TiNbSi$_{4}$(001) surface [C2/m, No. 12], 14.3 Å slab / r2SCAN+D3(BJ) / surface energy: 2.00 J/m²
SrScPt$_{2}$Ga$_{2}$(10$\bar{1}$0) surface [P$\bar{3}$m1, No. 164], 11.4 Å slab / GGA-PBEsol / surface energy: 1.55 J/m²
Lu$_{2}$O$_{3}$(10$\bar{1}$1) surface [R$\bar{3}$c, No. 167], 9.2 Å slab / HSE06 / surface energy: 1.83 J/m²
CoNi$_{3}$(11$\bar{2}$0) surface [R$\bar{3}$m, No. 166], 3.7 Å slab / MACE-MPA-0 (machine-learned potential) / surface energy: 2.44 J/m²
V$_{2}$FeNiSn$_{2}$(110) surface [I$\bar{4}$2d, No. 122], 4.1 Å slab / GGA-PBEsol / surface energy: 1.88 J/m²
CaLaAgTe$_{3}$(010) surface [P2$_{1}$/m, No. 11], 6.5 Å slab / vdW-DF-cx (remark: doubtful: it includes the strain energy of another functional's geometry) / surface energy: 0.89 J/m²
ScCoH3 [Cmcm], (100) surface, 3.4 Å film / LDA / surface energy: 1.84 J/m²
LaAgAl$_{4}$Ge$_{2}$(10$\bar{1}$0) surface [R$\bar{3}$m, No. 166], 4.9 Å slab / GGA-PBEsol / surface energy: 1.16 J/m²
Ca$_{3}$Ni$_{2}$Ga$_{3}$(010) surface [C2/m, No. 12], 10.2 Å slab / LDA (remark: doubtful: it includes the strain energy of another functional's geometry) / surface energy: 1.45 J/m²
FeCo4Pt [P6/mmm], (10-10) surface, 10.4 Å film / MACE-MPA-0 (machine-learned potential) / surface energy: 2.23 J/m²
MnFeGa(110) surface [I4mm, No. 107], 9.2 Å slab / GGA-PBEsol (remark: doubtful: the cells may be in different spin or electronic states, so their differences needn't come from the stated change) / surface energy: 2.30 J/m²
YB(100) surface [Cmcm, No. 63], 7.0 Å slab / GGA-PBEsol / surface energy: 1.77 J/m²
ordered Hf$_{1.5}$Zr$_{0.5}$Pd(110) surface [P4mm, No. 99], 4.6 Å slab / r²SCAN / surface energy: 1.90 J/m²
HgSbP(11$\bar{2}$0) surface [P3m1, No. 156], 5.8 Å slab / PBEsol+D3 (remark: doubtful: it includes the strain energy of another functional's geometry) / surface energy: 0.85 J/m²
Ta$_{8}$Nb$_{3}$(100) surface [C2/m, No. 12], 7.7 Å slab / GGA-PBEsol / surface energy: 2.90 J/m²
AgBiOSe [P4/nmm], (101) surface, 11.0 Å film / MACE-MPA-0 (machine-learned potential) / surface energy: 0.49 J/m²
PdNiCu$_{2}$(11$\bar{2}$0) surface [R$\bar{3}$m, No. 166], 3.9 Å slab / PBEsol+SOC / surface energy: 2.04 J/m²
Ba$_{2}$LaAu(110) surface [P4mm, No. 99], 11.1 Å slab / HSE06 (remark: doubtful: it includes the strain energy of another functional's geometry) / surface energy: 0.39 J/m²
In3Ga2Te5 [C2/m], (100) surface, 10.9 Å film / r²SCAN / surface energy: 0.28 J/m²
Fe2Pd3Ni [C2/m], (100) surface, 11.8 Å film / HSE06 (remark: doubtful: it includes the strain energy of another functional's geometry) / surface energy: 1.68 J/m²
K$_{2}$Pd$_{2}$CoS$_{4}$(110) surface [Fmmm, No. 69], 10.5 Å slab / HSE06 (remark: doubtful: it includes the strain energy of another functional's geometry) / surface energy: 0.65 J/m²
Ti4WGe3 [I4/mcm], (101) surface, 11.3 Å film / optB88-vdW (remark: doubtful: it includes the strain energy of another functional's geometry) / surface energy: 1.97 J/m²
Pt$_{2}$Au$_{2}$Cu$_{3}$(010) surface [P$\bar{1}$, No. 2], 10.7 Å slab / GGA-PBEsol / surface energy: 1.56 J/m²
Sr$_{2}$Ag(010) surface [C2/m, No. 12], 8.6 Å slab / HSE06 (remark: doubtful: it includes the strain energy of another functional's geometry) / surface energy: 0.47 J/m²
Ta$_{7}$Mo(11$\bar{2}$0) surface [R$\bar{3}$m, No. 166], 9.2 Å slab / HSE06 (remark: doubtful: it includes the strain energy of another functional's geometry) / surface energy: 2.65 J/m²
CeY$_{3}$S$_{6}$(010) surface [P2$_{1}$/m, No. 11], 3.9 Å slab / GGA-PBEsol / surface energy: 0.57 J/m²
Sc6SiSe3S2 [C2/m], (010) surface, 16.8 Å film / r2SCAN+SOC (remark: doubtful: it includes the strain energy of another functional's geometry) / surface energy: 1.02 J/m²
CeSn(10$\bar{1}$0) surface [P6$_{3}$/mmc, No. 194], 7.5 Å slab / HSE06 (remark: doubtful: it includes the strain energy of another functional's geometry) / surface energy: 0.63 J/m²
ErPd2Sn [Fm-3m], (110) surface, 9.4 Å film / GGA-PBEsol / surface energy: 0.96 J/m²
La$_{6}$Te$_{3}$SeS$_{2}$(010) surface [C2/m, No. 12], 19.3 Å slab / PET-MAD-S 1.6 (machine-learned potential) / surface energy: 0.97 J/m²
Pd$_{2}$Ni$_{2}$Zn$_{3}$(10$\bar{1}$1) surface [R$\bar{3}$m, No. 166], 10.5 Å slab / HSEsol (remark: doubtful: it includes the strain energy of another functional's geometry) / surface energy: 1.60 J/m²
La3Pd2Si2N3 [I4/mmm], (100) surface, 7.7 Å film / r2SCAN+SOC (remark: doubtful: it includes the strain energy of another functional's geometry) / surface energy: 1.22 J/m²